{"formula": "ordered Hg0.25Cd0.75S", "sg": "P-3m1", "xc": "r2SCAN+rVV10", "formation energy [eV per atom]": -0.46}
{"formula": "B2S4Zn", "sg": "I-4", "case": "temperature: 300, carriers: holes, doping: 19", "xc": "r2SCAN meta-GGA", "longitudinal modulus, as AMSET was given it [GPa]": 161}